{"formula": "Ra2AgScO4", "sg": "P4/mmm", "xc": "DFT-r2SCAN", "mean Bader basin volume (Ag) [Å³]": 28.1, "mean Bader basin volume (Ra) [Å³]": 27.9, "mean Bader basin volume (Sc) [Å³]": 8.3, "mean Bader basin volume (O) [Å³]": 13.9}
{"formula": "LaAlO3", "sg": "Imma", "xc": "DFT-r2SCAN", "mean Bader basin volume (La) [Å³]": 16.6, "mean Bader basin volume (Al) [Å³]": 3.1, "mean Bader basin volume (O) [Å³]": 11.6}
{"formula": "Cu5Ag2", "sg": "C2/m", "xc": "DFT-r2SCAN", "mean Bader basin volume (Cu) [Å³]": 12.0, "mean Bader basin volume (Ag) [Å³]": 16.1}
{"formula": "ScRh2Sb", "sg": "I4/mmm", "xc": "DFT-r2SCAN", "mean Bader basin volume (Sc) [Å³]": 9.8, "mean Bader basin volume (Rh) [Å³]": 18.4, "mean Bader basin volume (Sb) [Å³]": 19.1}
{"formula": "YMo2Fe10", "sg": "Immm", "xc": "DFT-r2SCAN", "mean Bader basin volume (Y) [Å³]": 14.2, "mean Bader basin volume (Mo) [Å³]": 15.7, "mean Bader basin volume (Fe) [Å³]": 13.2}
{"formula": "Nb5Cr4Mn", "sg": "P4/mmm", "xc": "DFT-r2SCAN", "mean Bader basin volume (Nb) [Å³]": 15.5, "mean Bader basin volume (Cr) [Å³]": 13.9, "mean Bader basin volume (Mn) [Å³]": 14.6}
{"formula": "Mg2Ag7ZnSb2", "sg": "Cmmm", "xc": "DFT-r2SCAN", "mean Bader basin volume (Mg) [Å³]": 6.4, "mean Bader basin volume (Ag) [Å³]": 20.3, "mean Bader basin volume (Zn) [Å³]": 14.1, "mean Bader basin volume (Sb) [Å³]": 31.2}
{"formula": "Sr2MgIr4Ge3", "sg": "P-4m2", "xc": "DFT-r2SCAN", "mean Bader basin volume (Sr) [Å³]": 17.0, "mean Bader basin volume (Mg) [Å³]": 5.7, "mean Bader basin volume (Ir) [Å³]": 25.3, "mean Bader basin volume (Ge) [Å³]": 16.2}
{"formula": "Zn(IO3)2", "sg": "P2_1", "xc": "DFT-r2SCAN", "mean Bader basin volume (Zn) [Å³]": 8.8, "mean Bader basin volume (I) [Å³]": 16.5, "mean Bader basin volume (O) [Å³]": 15.3}
{"formula": "UVO5", "sg": "Pbcm", "xc": "r2SCAN+U", "mean Bader basin volume (U) [Å³]": 14.9, "mean Bader basin volume (V) [Å³]": 6.6, "mean Bader basin volume (O) [Å³]": 14.2}
{"formula": "Ba3ThF10", "sg": "Cmcm", "xc": "DFT-r2SCAN", "mean Bader basin volume (Ba) [Å³]": 24.1, "mean Bader basin volume (Th) [Å³]": 16.4, "mean Bader basin volume (F) [Å³]": 15.1}
{"formula": "Li3LuP2", "sg": "P-3m1", "xc": "DFT-r2SCAN", "mean Bader basin volume (Li) [Å³]": 3.4, "mean Bader basin volume (Lu) [Å³]": 14.7, "mean Bader basin volume (P) [Å³]": 33.9}
{"formula": "Ag3TiTe4", "sg": "P-43m", "xc": "r2SCAN+rVV10", "mean Bader basin volume (Ag) [Å³]": 24.1, "mean Bader basin volume (Ti) [Å³]": 12.1, "mean Bader basin volume (Te) [Å³]": 42.9}
{"formula": "K3ScSb2", "sg": "Ibam", "xc": "r2SCAN+rVV10", "mean Bader basin volume (K) [Å³]": 26.6, "mean Bader basin volume (Sc) [Å³]": 14.1, "mean Bader basin volume (Sb) [Å³]": 68.9}
{"formula": "Au4Sb", "sg": "I4/m", "xc": "DFT-r2SCAN", "mean Bader basin volume (Au) [Å³]": 19.0, "mean Bader basin volume (Sb) [Å³]": 19.0}
{"formula": "BeCdSi2As4", "sg": "I-4", "xc": "DFT-r2SCAN", "mean Bader basin volume (Be) [Å³]": 2.9, "mean Bader basin volume (Cd) [Å³]": 21.4, "mean Bader basin volume (Si) [Å³]": 13.8, "mean Bader basin volume (As) [Å³]": 29.8}
{"formula": "KAu(SO4)2", "sg": "C2/c", "xc": "DFT-r2SCAN", "mean Bader basin volume (K) [Å³]": 19.8, "mean Bader basin volume (Au) [Å³]": 19.1, "mean Bader basin volume (S) [Å³]": 3.6, "mean Bader basin volume (O) [Å³]": 15.3}
{"formula": "La8Ge5As", "sg": "I-4", "xc": "DFT-r2SCAN", "mean Bader basin volume (La) [Å³]": 24.9, "mean Bader basin volume (Ge) [Å³]": 35.4, "mean Bader basin volume (As) [Å³]": 34.7}
{"formula": "La4GaSn3", "sg": "Pmm2", "xc": "DFT-r2SCAN", "mean Bader basin volume (La) [Å³]": 27.0, "mean Bader basin volume (Ga) [Å³]": 31.0, "mean Bader basin volume (Sn) [Å³]": 37.1}
{"formula": "TlAsF6", "sg": "R-3", "xc": "DFT-r2SCAN", "mean Bader basin volume (Tl) [Å³]": 28.9, "mean Bader basin volume (As) [Å³]": 5.0, "mean Bader basin volume (F) [Å³]": 14.5}
{"formula": "YNi2Ga5", "sg": "Immm", "xc": "DFT-r2SCAN", "mean Bader basin volume (Y) [Å³]": 16.4, "mean Bader basin volume (Ni) [Å³]": 15.2, "mean Bader basin volume (Ga) [Å³]": 16.2}
{"formula": "Ca2Ir4CuGe3", "sg": "P-4m2", "xc": "DFT-r2SCAN", "mean Bader basin volume (Ca) [Å³]": 12.9, "mean Bader basin volume (Ir) [Å³]": 23.1, "mean Bader basin volume (Cu) [Å³]": 13.0, "mean Bader basin volume (Ge) [Å³]": 15.0}
{"formula": "Y3As2", "sg": "P-3m1", "xc": "r2SCAN+rVV10", "mean Bader basin volume (Y) [Å³]": 22.8, "mean Bader basin volume (As) [Å³]": 34.0}
{"formula": "Pd9GaSn2", "sg": "P4/mmm", "xc": "DFT-r2SCAN", "mean Bader basin volume (Pd) [Å³]": 16.0, "mean Bader basin volume (Ga) [Å³]": 12.2, "mean Bader basin volume (Sn) [Å³]": 15.4}
{"formula": "Mg5InGa", "sg": "C2/c", "xc": "DFT-r2SCAN", "mean Bader basin volume (Mg) [Å³]": 10.2, "mean Bader basin volume (In) [Å³]": 53.4, "mean Bader basin volume (Ga) [Å³]": 49.1}
{"formula": "C14H21NO2S", "sg": "P1", "xc": "r2SCAN+rVV10", "mean Bader basin volume (C) [Å³]": 9.6, "mean Bader basin volume (H) [Å³]": 6.7, "mean Bader basin volume (O) [Å³]": 18.3, "mean Bader basin volume (N) [Å³]": 13.5, "mean Bader basin volume (S) [Å³]": 5.5}
{"formula": "Zr5FeRu4", "sg": "P4/mmm", "xc": "DFT-r2SCAN", "mean Bader basin volume (Zr) [Å³]": 13.3, "mean Bader basin volume (Fe) [Å³]": 18.1, "mean Bader basin volume (Ru) [Å³]": 21.6}
{"formula": "Sr2Ir12Si7", "sg": "P-6", "xc": "DFT-r2SCAN", "mean Bader basin volume (Sr) [Å³]": 15.2, "mean Bader basin volume (Ir) [Å³]": 19.0, "mean Bader basin volume (Si) [Å³]": 8.8}
{"formula": "Ti5AgZn6", "sg": "Immm", "xc": "DFT-r2SCAN", "mean Bader basin volume (Ti) [Å³]": 12.2, "mean Bader basin volume (Ag) [Å³]": 18.9, "mean Bader basin volume (Zn) [Å³]": 17.5}
{"formula": "NbAu", "sg": "Cmme", "xc": "DFT-r2SCAN", "mean Bader basin volume (Nb) [Å³]": 16.2, "mean Bader basin volume (Au) [Å³]": 19.1}
{"formula": "La2PtZn3Al4", "sg": "P-4m2", "xc": "DFT-r2SCAN", "mean Bader basin volume (La) [Å³]": 22.7, "mean Bader basin volume (Pt) [Å³]": 30.6, "mean Bader basin volume (Zn) [Å³]": 22.9, "mean Bader basin volume (Al) [Å³]": 13.3}
{"formula": "NiHf4S8", "sg": "C2/m", "xc": "DFT-r2SCAN", "mean Bader basin volume (Ni) [Å³]": 11.2, "mean Bader basin volume (Hf) [Å³]": 12.2, "mean Bader basin volume (S) [Å³]": 24.9}